{"compound": "C6H4FNO2", "space_group": "P-1", "system": "at 1.5 GPa", "method": "r2SCAN+D3(BJ)", "calculated minimum direct band gap [eV]": 3.936}
{"compound": "C4H7BrINS2", "space_group": "Cc", "method": "M08-HX", "calculated minimum direct band gap [eV]": 5.974}